Simulation summary

Calculations on ZrPd<sub>2</sub>Ga (P6<sub>3</sub>/mmc) with r2SCAN-L yield a density of states within about 0.2 eV of the Fermi energy of 0.614 states/eV per atom.

Calculations on BeZn<sub>4</sub>Se<sub>3</sub>Te<sub>2</sub> (Imm2) with hybrid DFT (HSE06) yield a computed E<sub>g</sub>^dir of 2.203 eV.

Calculations on Re<sub>5</sub>Ag<sub>3</sub> (Cmm2) (lattice fixed to that of Nb<sub>5</sub>Ag<sub>3</sub>) with hybrid DFT (HSE06) yield a computed energy gap of 0.00 eV.

Calculations on Cd2HgZnS4 (P1) with Stillinger-Weber (force field) yield a G<sub>Hill</sub> of 32.46 GPa, a Young's modulus E in the Hill approximation of 83.64 GPa, a highest zone-center phonon frequency of the computed cell of 425.7 cm-1, an E − E(Pm order, 62% unlike pairs) of 0.366 meV/atom, a Poisson's ratio ν<sub>H</sub> in the Hill approximation of 0.288 and a polycrystalline longitudinal elastic wave velocity v<sub>l</sub> of 4.476 km s⁻¹.

Calculations on HfTa2WO10 (P4) (at 10 GPa) with PBE0 yield a computed E<sub>g</sub>^dir of 4.163 eV and a median energy of optical transitions of 10.23 eV.

Calculations on ZrMoSn<sub>2</sub>S<sub>8</sub> (C2/m) with GAM (remark: doubtful: it includes the strain energy of another functional's geometry) yield a heat of formation of -0.35 eV per atom.

With GW (G₀W₀@r2SCAN), we obtain for ZnS (P3m1) a computed E<sub>g</sub>^dir of 3.434 eV. Experimentally, ZnS (β, F-43m) has a band gap of 3.6 eV (0 K).

With DFT (r2SCAN), we obtain for Si5CSn4 (R3m) (+0.5% biaxial strain in the (11-20) plane) a density of states within about 0.2 eV of the Fermi energy of 0.063 states/eV per atom, an energy relative to the unstrained structure of 0.574 meV/atom and a mean in-plane stress σ<sub>∥</sub> (positive = tensile) of 0.811 GPa.